Simulation summary

Sc3GaN4 (C2/m), neutral N vacancy (next to 1 Ga and 5 Sc), 32-atom cell
functional: DFT-r2SCAN
average displacement of first-nearest-neighbor atoms away from the defect site: 0.049 angstrom
displacement d<sub>max</sub> of the most displaced host atom: 0.248 angstrom

Al4 Mg1 Pd3 Y2 (P-4m2), neutral missing Al atom (site 1 of 3), 30-atom cell
functional: DFT-r2SCAN
average displacement of first-nearest-neighbor atoms away from the defect site: -0.272 angstrom
displacement d<sub>max</sub> of the most displaced host atom: 0.275 angstrom